DFT results

triclinic ordered MgSnTe0.75S0.25Se [P1]
functional: GLLB-SC
effective mass of electrons: 0.33 m_0

triclinic C6H4ClNO2 [P-1], at 1.5 GPa
functional: rVV10
effective mass of electrons: 1.30 m_0

tetragonal Pt4Zr3As4 [I-42m]
functional: DFT-HSE06
effective mass of electrons: 0.25 m_0

LiNbO3-type MgTiO3 [R3c], +0.75% uniaxial strain along [1-100]
functional: DFT-HSE06
remark: doubtful: two programs disagree under PBEsol
effective mass of electrons: 1.72 m_0

tetragonal Ti2MgSrN4 [P4mm]
functional: WC
remark: doubtful
effective mass of electrons: 0.23 m_0

hexagonal AgCuAl2O4 [P-6m2]
functional: EV93
effective mass of electrons: 0.73 m_0

anatase TiO2 [I41/amd]
functional: DFT-HSE06
effective mass of electrons: 0.61 m_0
observed: electron mass 1 m_e (anatase, single crystal)

InBiTa2O8 [I-4]
functional: PBEsol+U
effective mass of electrons: 0.95 m_0

rhombohedral PbCaF6 [R-3]
functional: rev-vdW-DF2
effective mass of electrons: 0.63 m_0

cubic ordered SrHf0.5Ti0.5O3 [Fm-3m], at 10 GPa
functional: DFT-r2SCAN
effective mass of electrons: 0.62 m_0

orthorhombic B8P6SbAs [Amm2], -2.4% uniaxial strain along [001]
functional: DFT-PBEsol
effective mass of electrons: 0.29 m_0

α-Zn3P2 [P42/nmc], at 10 GPa
functional: DFT-PBEsol
remark: doubtful: the gap is so narrow that the bands may be inverted
effective mass of electrons: 0.28 m_0